iridium cluster (n = 2) on a bare NiAl(110) substrate, unreacted with the surface / RPBE (remark: the same calculation in r2SCAN+rVV10 missed its lab check) / energy of the heaped or upright form less the flat-lying form: 2.27 eV
Ru_2 supported on β-Si₃N₄ (10-10) with 4.5 NH₂ per nm² and 4.5 NH per nm², unreacted with the surface / GGA-PBEsol (remark: the same calculation in r2SCAN+rVV10 missed its lab check; may include a change of the surface itself; a lower flat form between the capping groups may have been missed) / energy of the heaped or upright form less the flat-lying form: 0.04 eV
a 2-atom Al cluster on α-cristobalite SiO2(101) with 4.9 single silanols per nm², unreacted with the surface / HSE06+D3(BJ)//r2SCAN+rVV10 (remark: the same calculation in r2SCAN+rVV10 missed its lab check) / energy of the heaped or upright form less the flat-lying form: 0.21 eV
supported Ni_6 cluster on a single layer of WSe₂, unreacted with the surface / HSE06+D3(BJ)//r2SCAN+rVV10 (remark: the same calculation in r2SCAN+rVV10 missed its lab check; the program warned about an electronic state; the flat form isn't level) / energy of the heaped or upright form less the flat-lying form: -1.20 eV
a 4-atom Pd cluster on monolayer MoS2, unreacted with the surface / GGA-PBEsol (remark: the same calculation in r2SCAN+rVV10 missed its lab check) / energy of the heaped or upright form less the flat-lying form: 0.10 eV
a 5-atom Pd cluster on bare GaN(10-10), unreacted with the surface / r2SCAN+rVV10 (remark: this method missed its lab check) / energy of the heaped or upright form less the flat-lying form: -0.02 eV
magnesium cluster containing 4 atoms, supported on tungsten(110), unreacted with the surface / r2SCAN+rVV10 (remark: this method missed its lab check) / energy of the heaped or upright form less the flat-lying form: 1.70 eV
5-atom Zn cluster on H-passivated Si(111) with one H per surface Si atom, unreacted with the surface / GGA-PBEsol (remark: the same calculation in r2SCAN+rVV10 missed its lab check; the flat form isn't level) / energy of the heaped or upright form less the flat-lying form: -0.05 eV